Simulation summary

With DFT (PBEsol), we obtain for the (110) surface of SnAuNi2 in Fm-3m, no. 225 (6.5 Å thick film) an E_surf of 1.29 J/m2.